{"compound": "polar orthorhombic (Pca21) ZrO2 with La on 6.25% of the cation sites, Si on 3.12% of the cation sites and compensating vacancies on 1.56% of the O sites", "system": "stress-free, one quasi-random Zr29La2SiO63 cell, single domain, axis 1 the long one and 3 along the polarization as counted from fluorite", "method": "r2SCAN meta-GGA", "remark": "not checked against measurements; the polar phase is strongly distorted", "C44 [GPa]": 34, "C55 [GPa]": 42, "C66 [GPa]": 72}
{"compound": "ordered Hf0.5Zr0.5O2", "space_group": "Pc", "system": "vacancy on the O sublattice neighboring C incorporated on the O sublattice, polar orthorhombic phase, Hf and Zr in alternate (001) planes, charge -2, on the O site with 2 Hf at 2.13 to 2.25 Å and 2 Zr at 2.13 to 2.26 Å and the O site with 2 Hf at 2.12 to 2.24 Å and 2 Zr at 2.15 to 2.26 Å, atom: O with 1 Hf at 2.10 Å and 2 Zr at 2.12 Å, 2.9 Å from the defect", "method": "r2SCAN ΔSCF", "remark": "such values missed their lab check", "O 1s XPS chemical shift vs. the equivalent site in the defect-free crystal [eV]": -0.55, "ΔE_B(O 1s) relative to the perfect-crystal O site average [eV]": -0.77, "initial-state component of the oxygen 1s XPS chemical shift, referenced to the same crystallographic site in the defect-free host [eV]": -0.48, "final-state contribution to the O 1s core-level shift relative to the same site in the perfect crystal [eV]": -0.07}